crystal; space group; system; functional; remark; result
tetragonal Cd3SeTe2; I-4m2; uniaxial [100] strain of -2.4%; bond-order (force field); -; cell volume per atom 31 Å^3/atom
rhombohedral ZnGeN2; R3m; cell parameters taken from ZnSiN2; SevenNet-l3i5 (machine-learned potential); -; lowest optical phonon frequency at Γ (imaginary shown as negative) 104.9 cm⁻¹
CaCl2-type CaBr2; Pnnm; -; PBE+SOC; -; hole effective mass m_h* harmonically averaged over directions 0.846 m₀
alpha-V2O5; Pmmn; +1.5% biaxial strain in the (100) plane; LDA; doubtful: it relaxed to a cell whose proportions differ from the given one's by over 8%; "hole effective mass m_h* harmonically averaged over directions 1.892 m₀; energy relative to the unstrained structure 2.519 meV per atom; direction-averaged in-plane stress σ_ip (positive for tension) 2.439 GPa"